When initially bare NiAl(110), after adsorbing 1.1 H per nm² (0.92 nm² cell) is calculated with r²SCAN+rVV10 (remark: this method missed its lab check on level shifts), the work function (WF) is 4.82 eV and the ΔΦ relative to the unmodified surface is -0.06 eV.
We ran rev-vdW-DF2 on atomic H adlayer on Cu(111) (surface cell area 0.9 nm²) and found that its φ (coverage 1.1 nm⁻²) is 5.01 eV, its average Bader charge per adsorbate at a coverage of 1.1 nm⁻² is -0.27 e, its φ (coverage 4.4 nm⁻²) is 5.04 eV, its average Bader charge per adsorbate at a coverage of 4.4 nm⁻² is -0.27 e, its φ (coverage 6.7 nm⁻²) is 5.05 eV and its average Bader charge per adsorbate at a coverage of 6.7 nm⁻² is -0.26 e.
We ran RPBE//r²SCAN+rVV10 on Mo(110)-(2×1)-O (0.5 ML, threefold hollow sites) after adsorption of 3.6 Cl atoms/nm² (1.12 nm² surface cell) (remark: a rebuilt layer, which a real surface needn't reach; r2SCAN+rVV10 missed its lab check on level shifts) and found that its work function (WF) is 5.03 eV and its ΔΦ relative to the unmodified surface is 0.13 eV.
We ran RPBE//r²SCAN+rVV10 on initially unpassivated aluminum (110) surface with bromine adsorbed to an areal density of 6.7 atoms/nm² (0.90 nm² surface cell) (remark: r2SCAN+rVV10 missed its lab check on level shifts) and found that its work function (WF) is 4.82 eV and its ΔΦ relative to the unmodified surface is 0.79 eV.
We ran rev-vdW-DF2 on an adlayer of CH3C on Ru(10-11) (0.93 nm² cell) (remark: a forced packing, past saturation) and found that its φ (coverage 11.9 nm⁻²) is 3.31 eV and its average Bader charge per adsorbate at a coverage of 11.9 nm⁻² is -0.43 e.
When initially unpassivated iridium (111) surface with fluorine adsorbed to an areal density of 1.3 atoms/nm² (0.76 nm² surface cell) is calculated with r²SCAN+rVV10 (remark: this method missed its lab check on level shifts), the work function (WF) is 6.09 eV and the ΔΦ relative to the unmodified surface is 0.45 eV.
We ran rev-vdW-DF2 on an adlayer of SiH3 on Si-terminated NiSi2(111) (1.15 nm² cell) and found that its φ (coverage 7.8 nm⁻²) is 4.66 eV, its average Bader charge per adsorbate at a coverage of 7.8 nm⁻² is 0.07 e, its φ (coverage 8.7 nm⁻²) is 4.73 eV, its average Bader charge per adsorbate at a coverage of 8.7 nm⁻² is 0.07 e, its φ (coverage 9.5 nm⁻²) is 4.80 eV and its average Bader charge per adsorbate at a coverage of 9.5 nm⁻² is 0.07 e.
When an adlayer of EtCp on Co/Si-terminated CoSi(100) (1.56 nm² cell) is calculated with rev-vdW-DF2, the φ (coverage 2.6 nm⁻²) is 4.00 eV, the average Bader charge per adsorbate at a coverage of 2.6 nm⁻² is -0.63 e, the φ (coverage 3.8 nm⁻²) is 3.93 eV and the average Bader charge per adsorbate at a coverage of 3.8 nm⁻² is -0.55 e.